SrMnSO₂ (space group No. 123) by DFT (PBEsol) → magnetization M 0.0 μ_B/atom
AgNaBeF₄ (space group No. 173) by SevenNet-0 (machine-learned potential) → E_form -2.4 eV per atom
vacancy-ordered double perovskite potassium bromoplatinate by DFT (PBEsol) → calculated minimum direct energy gap 0.996 eV
zirconium mononitride (space group No. 187) by SCAN (remark: doubtful: it includes the strain energy of another functional's geometry) → E_form -1.6 eV per atom [experiment: ZrN (fcc metal lattice, Fm-3m): formation enthalpy -365.3 kJ/mol, or -1.893 eV/atom (298 K)]
o-hafnium dioxide (space group No. 29), P = 8 GPa by PW91 → calculated energy band gap 4.5 eV [experiment: HfO2 (phase not stated): band gap 6.0 eV (gate dielectric)]
Li₆CS (space group No. 187) by AM05 → electronic density of states near the Fermi level (within about 0.2 eV) 0.110 states/eV per atom
2H delafossite copper indium oxide, +1.2% equibiaxial strain in (0001) by DFT (PBE) → calculated energy band gap 0.2 eV
Sc₂Ge₂S₅ (space group No. 164) by HSE06 hybrid DFT → calculated minimum direct energy gap 1.377 eV
ordered Hf₀.₅Ti₀.₅Si (space group No. 26), uniaxial strain ε = -2% along [010] by MACE-MPA-0 (machine-learned potential) → ΔE vs. the undeformed cell 5.650 meV/atom, σ_uniaxial (tensile > 0) -5.678 GPa
Ca₃SbPO₈ (space group No. 160) by HSE06 hybrid DFT → calculated energy band gap 5.1 eV
MoReS₃Te (space group No. 156) by PBE+D3(BJ) → average volume per atom 19 Å³/atom
HfVP₂ (space group No. 44) by rVV10 → calculated energy band gap 0.0 eV
CrMoCN (space group No. 187), P = 2 GPa by DFT-LDA → electronic density of states near the Fermi level (within about 0.2 eV) 0.373 states/eV per atom
Sr₄VTaO₈ (space group No. 65) by PBE+U → magnetization M 0.0 μ_B/atom
Fe₃NiB₂ (space group No. 42) by DFT (PBEsol) → magnetization M 1.0 μ_B/atom
SnGe₂Te₃ (space group No. 8) by DFT (PBE) → a-axis lattice constant 19.01 Å, lattice parameter b 4.318 Å, lattice parameter c 4.513 Å, mass density 5.914 g/cm3, mean nearest-neighbour distance 2.896 Å, lattice angle β of the conventional cell 101.3 degrees
CaTiCl₅ (space group No. 15) by DFT (PBEsol) → E_form -1.9 eV per atom
VOTe (space group Pmn21), on the lattice of VOSe by DFT (PBEsol) → magnetization M 0.6 μ_B/atom
AgBiPCl, sheet, -1% biaxial strain in its plane by DFT-LDA → ΔE vs. the undeformed cell 1.095 meV/atom, avg. in-plane σ2D (tension > 0) -0.635 N/m
Ta2WMoP4 (space group Pmm2), +1% uniaxial strain along [100] by r2SCAN meta-GGA → average volume per atom 15 Å³/atom
ScSi₂TaO₈ (space group No. 82) by MACE-MPA-0 (machine-learned potential) → lowest q = 0 optical phonon frequency ν_opt (minus sign if imaginary) 175.5 cm⁻¹
ordered CdSe₀.₂₅Te₀.₇₅ (space group No. 156), -1% equibiaxial strain in (0001) by HSE06@PBE → calculated minimum direct energy gap 0.999 eV
rhombohedral perovskite potassium niobium oxide, uniaxial strain ε = +1% along [11-20] by DFT (PBE) (remark: doubtful) → static εr 43 [experiment: unstrained KNbO3 (Amm2): static permittivity 700 (293 K, approximate value)]
MnFePtNi₉ (space group No. 99) by MACE-MPA-0 (machine-learned potential) → C44 126.6 GPa, Voigt-Reuss-Hill Poisson ratio ν_VRH 0.294, longitudinal wave velocity of the polycrystalline aggregate 5.769 km/s, transverse sound velocity vt of the polycrystalline aggregate 3.116 km/s, Debye temperature from elastic constants 457.2 K